formula	symmetry	system	theory	calculated bandgap energy [eV]
(110) CsCl-type CaPd surface	Pm-3m, cubic	14.7 Å thick layer	LDA (VWN)	0.00